{"formula": "the gas-phase dissociation Si(NCO)3⁻ → Si(NCO)2⁻ + NCO", "xc": "ωB97M-V//ωB97X-D3(BJ)", "remark": "not checked against measurements", "D(0 K) [eV]": 4.91}
{"formula": "the gas-phase dissociation AsO2Br⁻ → AsO2⁻ + Br", "xc": "ωB97M-V//ωB97X-D3(BJ)", "remark": "not checked against measurements", "D(0 K) [eV]": 1.50}
{"formula": "the gas-phase dissociation WO2Cl⁺ → WO2⁺ + Cl", "xc": "ωB97M-V//ωB97X-D3(BJ)", "remark": "not checked against measurements", "D(0 K) [eV]": 4.09}
{"formula": "the gas-phase dissociation GeEt2Cl2⁺ → GeEtCl2⁺ + C2H5", "xc": "ωB97M-V//ωB97X-D3(BJ)", "remark": "not checked against measurements", "D(0 K) [eV]": 1.29}
{"formula": "gas-phase dissociation WEtF5⁺ → WF5 + C2H5⁺", "xc": "ωB97M-V//ωB97X-D3(BJ)", "remark": "not checked against measurements", "D(0 K) [eV]": 0.15}
{"formula": "gas-phase dissociation Pt(acac)⁻ → Pt + acac⁻", "case": "acac: acetylacetonato", "xc": "ωB97M-V//ωB97X-D3(BJ)", "remark": "not checked against measurements; a ground state's spin is unsure", "D(0 K) [eV]": 1.17}
{"formula": "Cl atom loss from the rearranged gas-phase TaCl4(OCH2CF3)⁺ ion to give TaCl3(OCH2CF3)⁺", "xc": "ωB97M-V//ωB97X-D3(BJ)", "remark": "not checked against measurements", "D(0 K) [eV]": 0.61}
{"formula": "the gas-phase dissociation BCl2(OH)⁺ → BCl(OH)⁺ + Cl", "xc": "ωB97M-V//ωB97X-D3(BJ)", "remark": "not checked against measurements", "D(0 K) [eV]": 0.93}
{"formula": "the gas-phase dissociation MgCl(NMe2)⁻ → Mg(NMe2)⁻ + Cl", "xc": "ωB97M-V//ωB97X-D3(BJ)", "remark": "not checked against measurements", "D(0 K) [eV]": 4.34}
{"formula": "gas-phase NH3 elimination from TiF2(NH3)⁻ yielding TiF2⁻", "xc": "ωB97M-V//ωB97X-D3(BJ)", "remark": "not checked against measurements; spin-contaminated", "D(0 K) [eV]": 0.39}
{"formula": "breakup of the free negative ion Cu(NH2)⁻ into separated Cu and NH2⁻ fragments", "xc": "ωB97M-V//ωB97X-D3(BJ)", "remark": "not checked against measurements", "D(0 K) [eV]": 2.53}
{"formula": "cleavage of free AlCl2(NSi2H6)⁺ into AlCl(NSi2H6) and Cl with the charge retained on the Cl fragment", "xc": "ωB97M-V//ωB97X-D3(BJ)", "remark": "not checked against measurements", "D(0 K) [eV]": 8.65}